Computed values

[r2SCAN+rVV10] antipolar orthorhombic Pbca HfO2 with cation fractions of 3.12% aluminum and 3.12% niobium, 0 GPa, Hf30AlNbO64 quasirandom supercell, single configuration: cell volume normalised by the number of cation sites = 32.60 Å3
[r2SCAN+rVV10] polar Pca2₁ phase of HfO2 with 12.5 cat.% Te, stress-free, one Hf28Te4O64 SQS, homogeneous ferroelectric reversal along the tetragonal-mediated path (remark: the tetragonal structure is distorted): volume per cation site at the transition state = 34.40 Å3, calculated band gap Eg (at the transition state) = 3.6 eV
[r2SCAN+rVV10] Y-doped m-HfO2 (P21/c), 6.25 cat% Y, with 1.56% compensating O vacancies, epitaxially strained to the (001) plane of the polar phase at +3% biaxial strain, in its own lowest-energy orientation, single Hf30Y2O63 SQS: cell volume normalised by the number of cation sites = 35.18 Å3, half the trace of the in-plane stress tensor (tensile positive) = 3.8 GPa
[r2SCAN+rVV10] tetragonal (P42/nmc) HfO2 with Ca on 3.12% of the cation sites and compensating vacancies on 1.56% of the O sites, clamped to the polar phase's (001) plane at 0% biaxial strain, in its own lowest orientation, one quasi-random Hf31CaO63 cell: cell volume normalised by the number of cation sites = 33.26 Å3, half the trace of the in-plane stress tensor (tensile positive) = 0.4 GPa
[r2SCAN+rVV10] antipolar orthorhombic Pbca ZrO2 with cation fractions of 6.25% lutetium and 6.25% niobium, 0 GPa, Zr28Lu2Nb2O64 quasirandom supercell, single configuration: cell volume normalised by the number of cation sites = 33.62 Å3
[r2SCAN+rVV10] Zn-Zr co-doped wurtzite AlN with 4.17% Zn and 4.17% Zr on the cation sites, 0 GPa, Al44Zn2Zr2N48 quasirandom supercell, single configuration: cell volume normalised by the number of cation sites = 21.23 Å3, lattice constant ratio (c/a) = 1.595, u_avg (wurtzite internal parameter) = 0.3827
[r2SCAN+rVV10] Pca21-phase ZrO2 with tin on 6.25% of its cation sites and charge-uncompensated vacancies on 3.12% of its O sites, 0 GPa, Zr30Sn2O62 quasirandom supercell, single configuration: cell volume normalised by the number of cation sites = 34.04 Å3, mean polar shift of the anions from ideal fluorite positions = 0.274 angstrom
[r2SCAN+rVV10] polar Pca2₁ phase of HfO2 with 6.25 cat.% Sn, (111) film, -2% epitaxial strain, one Hf30Sn2O64 SQS supercell: cell volume normalised by the number of cation sites = 32.31 Å3, mean polar shift of the anions from ideal fluorite positions = 0.298 angstrom, half the trace of the in-plane stress tensor (tensile positive) = -9.1 GPa
[r2SCAN+rVV10] polar Pca2₁ phase of ZrO2 with 6.25 cat.% Ti, (111) film, 0% epitaxial strain, one Zr30Ti2O64 SQS supercell: cell volume normalised by the number of cation sites = 33.59 Å3, mean polar shift of the anions from ideal fluorite positions = 0.280 angstrom, half the trace of the in-plane stress tensor (tensile positive) = -0.3 GPa
[r2SCAN+rVV10] polar orthorhombic (Pca21) HfO2, (001) film at +3% biaxial strain: cell volume normalised by the number of cation sites = 34.57 Å3, mean polar shift of the anions from ideal fluorite positions = 0.247 angstrom, half the trace of the in-plane stress tensor (tensile positive) = 12.2 GPa
[r2SCAN+rVV10] AlN (wurtzite), Gd content 33.3% of cation sites, (0001) film with εxx = εyy = 0% in the film plane, one Al32Gd16N48 SQS supercell, all dipoles reversed together via the layered hexagonal structure (remark: 4f levels left out): volume per cation site at the transition state = 24.75 Å3, transition-state c/a ratio = 1.521, calculated band gap Eg (at the transition state) = 1.9 eV
[r2SCAN+rVV10] polar orthorhombic (Pca21) HfO2 with Ti on 6.25% of the cation sites, (001) film at -2% biaxial strain, one quasi-random Hf30Ti2O64 cell: cell volume normalised by the number of cation sites = 31.93 Å3, mean polar shift of the anions from ideal fluorite positions = 0.302 angstrom, half the trace of the in-plane stress tensor (tensile positive) = -10.4 GPa
[r2SCAN+rVV10] monoclinic (P21/c) Hf0.5Zr0.5O2 with Sc on 6.25% of the cation sites and compensating vacancies on 1.56% of the O sites, clamped to the polar phase's (111) plane at +1% biaxial strain, in its own lowest orientation, one quasi-random Hf15Zr15Sc2O63 cell: cell volume normalised by the number of cation sites = 33.10 Å3, half the trace of the in-plane stress tensor (tensile positive) = -5.4 GPa
[r2SCAN+rVV10] cubic rocksalt (B1) GaN with zinc and hafnium substituting 8.33% and 8.33% of the cations, respectively, 0 GPa, Ga40Zn4Hf4N48 quasirandom supercell, single configuration: cell volume normalised by the number of cation sites = 19.30 Å3
[r2SCAN+rVV10] wz-GaN with Sc on 50% of all cation sites, added plane by plane to adjacent (0001) layers, zero stress, Ga24Sc24N48 supercell, homogeneous polarization switching via the layered hexagonal phase: volume per cation site at the transition state = 24.50 Å3, transition-state c/a ratio = 1.299, calculated band gap Eg (at the transition state) = 2.1 eV
[r2SCAN+rVV10] polar orthorhombic (Pca21) Hf0.5Zr0.5O2 with Mg on 3.12% of the cation sites and compensating vacancies on 1.56% of the O sites, (111) film at 0% biaxial strain, one quasi-random Zr16Hf15MgO63 cell, uniform polarization reversal with oxygen crossing the cation planes, through Pbcm: volume per cation site at the transition state = 32.99 Å3, calculated band gap Eg (at the transition state) = 3.9 eV